compound  case  method  remark  result
gas-phase dissociation NEt3⁺ → NEt2⁺ (rearranged) + C2H5  parent molecule: triethylamine  ωB97M-V//ωB97X-D3(BJ)  not checked against measurements  E_diss at 0 K 0.88 eV
free pair of neutral carbon and cobalt atoms  lowest electronic state found, relative to the separate atoms  scalar-relativistic MP2  not checked against measurements  interaction energy ΔE_int at 0.1 Å 11470.1 eV; interaction energy ΔE_int at 0.125 Å 7985.7 eV; interaction energy ΔE_int at 0.15 Å 5808.0 eV; interaction energy ΔE_int at 0.2 Å 3312.5 eV; interaction energy ΔE_int at 0.25 Å 2033.6 eV; interaction energy ΔE_int at 0.3 Å 1330.5 eV
oxygen vacancy near the a-HfO2/a-InGa3Zn2O8 interface  1.4 Å into the amorphous InGa3Zn2O8 from interface 1, at a site bonded to 2 Ga + 1 Hf  TASK  one site in one model; shallow levels aren't counted; includes a wider rearrangement of the stack; a lower structure may be missing  equilibrium charge state over the entire bandgap of amorphous InGa3Zn2O8 2 e
pristine Cu(111)  O atom (bonded to C; one of 4 alike) of intact adsorbed W(CO)6, coverage 1.14 per nm²  PBEsol ΔSCF on r2SCAN+rVV10 geometries  its lab check passed, but had no case like this; at best metastable, as a reacted form is lower; a charge-transfer final state, so the main line may lie higher  Fermi-referenced O 1s XPS binding energy calibrated to a single measured peak 532.93 eV